Simulation summary

| Compound | Symmetry | System | Theory | Remark | Result |
|---|---|---|---|---|---|
| trigonal Ag<sub>7</sub>Ga<sub>2</sub> | #164 | [0001] axis strained by +2%, remaining dimensions unchanged | r2SCAN-L | doubtful | strain energy E<sub>s</sub> 2.731 meV atom⁻¹ |
| rhombohedral PbLaZnNbO<sub>6</sub> | #146 | - | GGA-PBEsol | doubtful | hole conductivity effective mass (directional harmonic mean) 2.203 m_0 |
| tetragonal ordered Ta<sub>0.5</sub>Nb<sub>0.5</sub>Au<sub>4</sub>Ag | #123 | uniaxially strained by +1.5% along [001] | WC | - | density of electronic states g(E) within roughly 0.4 eV on either side of the Fermi level 0.470 states/eV per atom |
| trigonal Al<sub>3</sub>NiPt | #156 | - | DFT-LDA | - | density of electronic states g(E) within roughly 0.2 eV on either side of the Fermi level 0.206 states/eV per atom |
| triclinic Pb<sub>4</sub>H<sub>6</sub>Cl<sub>10</sub>Si<sub>4</sub> | #2 | - | DFT-LDA | doubtful: it includes the strain energy of another functional's geometry | formation energy -0.49 eV per atom |
| orthorhombic ordered Mg<sub>0.5</sub>Zn<sub>0.5</sub>InSn | #72 | - | PET-OMat-S (machine-learned potential) | - | Hill shear modulus 7.12 GPa; Young's modulus (Voigt–Reuss–Hill average) 20.15 GPa; isotropic Poisson ratio (VRH) 0.414; v<sub>L</sub> (polycrystal) 2.858 km/s; v<sub>t</sub> (polycrystal) 1.092 km/s; Debye characteristic temperature from elastic data 124.8 K |
| La2AsSb | Fd-3m | - | OFR2 | doubtful: it includes the strain energy of another functional's geometry | total energy with respect to the R-3m-ordered phase 0.183 meV atom⁻¹ |
| tetragonal NbNi<sub>6</sub>Si | #123 | - | GGA-PBEsol | - | V/N 11.2 Å³/atom |
| orthorhombic Sc<sub>3</sub>Ni | #63 | - | PBEsol+DMFT | - | largest paramagnetic-state d-shell local moment at long times 0.053 μB; largest instantaneous d-shell magnetic moment 1.019 μB; mass enhancement factor 1.023 |
| hexagonal LaFe<sub>2</sub>Ge | #194 | - | DFT-LDA | - | formation energy -0.31 eV per atom |
| orthorhombic Ni<sub>3</sub>Li<sub>3</sub>Ga<sub>2</sub> | #47 | - | GGA-PBEsol | - | formation energy -0.26 eV per atom |
| In4PbGe3Te4 | Pm | +2.25% biaxial strain in the (001) plane | BEEF-vdW | - | average in-plane normal stress (+ tensile, − compressive) 1.338 GPa |
| CsNaBi2Ti4O12 | Amm2 | - | r²SCAN | doubtful | hole conductivity effective mass (directional harmonic mean) 1.513 m_0 |
| orthorhombic RuW<sub>3</sub>Ni<sub>2</sub>Ag<sub>2</sub>Al<sub>8</sub> | #69 | - | DFT-LDA | doubtful: it includes the strain energy of another functional's geometry | formation energy -0.17 eV per atom |
| ZrIrCuIn | F-43m | - | r²SCAN | - | a-axis lattice constant 6.476 Å; calculated density 11.29 g/cm³; average nearest-neighbor distance ⟨d<sub>NN</sub>⟩ 2.804 Å |
| In4P2BiSb | Pm | - | r²SCAN | - | a-axis lattice constant 4.416 Å; unit-cell edge length b 8.869 Å; unit cell dimension c 6.320 Å; calculated density 5.715 g/cm³; average nearest-neighbor distance ⟨d<sub>NN</sub>⟩ 2.671 Å |